Calculated properties

When P incorporated on the Sb sublattice (P(Sb)) in trigonal CdSb2 (cadmium antimonide) in P-3m1 (1 out of 18) is calculated with hybrid DFT (HSE06), the near-Fermi-level density of states (DOS, window half-width ≈ 0.4 eV) is 0.364 states/eV per atom.
When a neutral Se vacancy (site 7 of 7) in In4Ga4SSe7 in P1 (32-atom cell, from the pure elements) is calculated with r²SCAN+rVV10, the formation enthalpy is 2.4 eV.
When the (100) surface of CrFe3Ir4 in I4/mmm (3.7 Å film) is calculated with DFT (PBEsol) (remark: doubtful), the surface energy is 3.2 J m⁻².
We ran DFT (r2SCAN) on the (110) surface of monoclinic SrV2O6 (strontium vanadium oxide) in C2/m (t_film = 13.4 Å) (remark: doubtful: the cells may differ in a second way, such as a distortion that only some of them made, so their differences needn't come from the stated change) and found that its ionisation energy is 6.9 eV.
We ran DFT (PBEsol) on the (101) surface of tetragonal Hg2SiTe4 in I-42m (t_film = 11.1 Å) and found that its surface energy is 0.2 J m⁻².
When monoclinic Zr-Ta-Ru-Ga compound Zr5TaRu8Ga2 in P2/m is calculated with DFT (r2SCAN), the crystal density is 10.19 g/cm3, the average nearest-neighbor distance is 2.706 Å, the unit-cell edge length a is 7.798 Å, the b is 4.499 Å, the unit cell dimension c is 7.809 Å and the cell angle beta (conventional cell) is 109.4 °.
When Zr4Co3Rh3Ni6 in Fmmm is calculated with PET-OMat-S (machine-learned potential), the volume per atom is 14 Å³/atom.
When Cd incorporated on the Cu sublattice (Cd(Cu)) in cubic La-Ni-Cu compound LaNi4Cu in F-43m (1 out of 4) is calculated with DFT-LDA, the near-Fermi-level density of states (DOS, window half-width ≈ 0.4 eV) is 1.008 states/eV per atom.
When the (100) surface of orthorhombic ordered Ba0.5Sr0.5Au2 in Immm (t_film = 7.1 Å) is calculated with PET-OMat-S (machine-learned potential), the surface energy is 0.6 J m⁻².
We ran hybrid DFT (HSE06) on monoclinic Ni2BiSbAsP in P2_1 (remark: doubtful: it includes the strain energy of another functional's geometry) and found that its ΔEf is -0.2 eV/atom.
When the (11-20) surface of rhombohedral V-Ru-Ga compound V3Ru3Ga2 in R3m (t_film = 8.4 Å) is calculated with hybrid DFT (HSE06), the calculated energy gap is 0.0 eV.
When tetragonal Ba2CuO4 (barium copper oxide) in I4/mmm is calculated with SevenNet-l3i5 (machine-learned potential), the volume per atom is 16 Å³/atom.
We ran hybrid DFT (HSE06) on the (10-10) surface of trigonal Cs2PbCl6 (cesium lead chloride) in P-3m1 (t_film = 18.9 Å) and found that its calculated direct band gap is 2.821 eV.
When the (100) surface of tetragonal Fe-Pd-Ni compound FePdNi in I4mm (t_film = 3.9 Å) is calculated with DFT (PBEsol), the surface energy is 2.3 J m⁻².
When Zr incorporated on the Sr sublattice (Zr(Sr)) in tetragonal SrRuRhP2 (strontium ruthenium rhodium phosphide) in I-4m2 (1 out of 5) is calculated with r²SCAN+SOC, the near-Fermi-level density of states (DOS, window half-width ≈ 0.4 eV) is 0.398 states/eV per atom.
We ran EAM (force field) on the (0001) surface of hexagonal Mo-Pt-Pd compound MoPt3Pd3 in P6_3/m (t_film = 9.0 Å) and found that its surface energy is 1.9 J m⁻².
We ran WC on a neutral Fe vacancy (site 2 of 3) in Fe5Co6Si in Immm (24-atom cell) and found that its near-Fermi-level density of states (DOS, window half-width ≈ 0.4 eV) is 0.600 states/eV per atom, its spin polarization near the Fermi level is -34.00 %, its total magnetic moment per cell is 42.9 Bohr magnetons and its maximum site-projected spin moment is 2.867 Bohr magnetons.
When C incorporated on the Sb sublattice (C(Sb)) in trigonal InSb (indium antimonide) in P3m1 (1 out of 18) is calculated with DFT (r2SCAN), the calculated HOMO-LUMO gap is 0.000 eV.
When the (10-10) surface of Fe5Sn in P-3m1 (7.1 Å film) is calculated with HISS, the calculated energy gap is 0.0 eV.
When the (10-10) surface of ZrIrAs in P-62m (11.4 Å film) is calculated with PET-MAD-S 1.6 (machine-learned potential), the surface energy is 1.9 J m⁻².
When a neutral In-on-Ag antisite defect (In(Ag)) in hexagonal Au-Ag-In compound Au3Ag2In in P-6m2 (24-atom cell, chemical potentials of the pure elements) is calculated with r²SCAN+SOC (remark: doubtful), the formation enthalpy is -0.1 eV.
We ran r²SCAN+D3(BJ)-ATM on the neutral S vacancy (V(S)) (next to 3 Cd and 1 Zn) in monoclinic Cd3Zn2S2Te3 in Cm (30-atom cell, chemical potentials of the pure elements) and found that its formation enthalpy is 3.5 eV.
When tetragonal Y-Cu-Al compound Y2Cu7Al in P-4m2 is calculated with DFT (r2SCAN), the unit-cell edge length a is 3.820 Å and the unit cell dimension c is 10.91 Å.
When the (11-20) surface of rhombohedral Ir-Co-Ag compound IrCo2Ag in R-3m (t_film = 6.6 Å) is calculated with DFT (PBEsol), the near-Fermi-level density of states (DOS, window half-width ≈ 0.2 eV) is 1.059 states/eV per atom, the spin polarization near the Fermi level is -33.39 % and the maximum site-projected spin moment is 1.857 Bohr magnetons.